Simulation summary

## ordered Ta<sub>0.5</sub>Nb<sub>0.5</sub> (space group No. 221)
r2SCAN results
density of electronic states g(E) within roughly 0.2 eV on either side of the Fermi level: 1.385 states/eV per atom
average v<sub>F</sub>: 5.751 10⁵ m/s

## HfNTi (space group No. 65), -1% biaxial strain parallel to (100)
PBEsol results
density of electronic states g(E) within roughly 0.2 eV on either side of the Fermi level: 0.447 states/eV per atom
E(ε) − E(0): 4.804 meV per atom
mean in-plane stress (negative in compression): -5.292 GPa

## PtCu5 (space group Cmmm), -2% uniaxial strain along [001]
rev-vdW-DF2 results
density of electronic states g(E) within roughly 0.2 eV on either side of the Fermi level: 0.316 states/eV per atom

## delta-NW (space group No. 187), +0.75% uniaxial strain parallel to [11-20]
PBEsol results
density of electronic states g(E) within roughly 0.2 eV on either side of the Fermi level: 0.489 states/eV per atom
average v<sub>F</sub>: 7.285 10⁵ m/s
E(ε) − E(0): 0.916 meV per atom
tension-positive uniaxial stress: 4.087 GPa

## ordered Hf<sub>0.25</sub>Ti<sub>0.75</sub>Si (space group No. 47), +4.5% biaxial strain parallel to (001)
vdW-DF2 results
density of electronic states g(E) within roughly 0.2 eV on either side of the Fermi level: 0.597 states/eV per atom

## β′-CuZn
PBEsol results
density of electronic states g(E) within roughly 0.2 eV on either side of the Fermi level: 0.244 states/eV per atom
average v<sub>F</sub>: 12.93 10⁵ m/s

## CsCl-type CuZr, +1% biaxial strain parallel to (111)
LDA+SOC results
remark: doubtful: the average over energy may be far from the value at the Fermi level itself, and can even change the other way
density of electronic states g(E) within roughly 0.2 eV on either side of the Fermi level: 1.370 states/eV per atom

## NbS<sub>2</sub>Se<sub>2</sub>W (space group No. 156)
LDA results
density of electronic states g(E) within roughly 0.2 eV on either side of the Fermi level: 0.473 states/eV per atom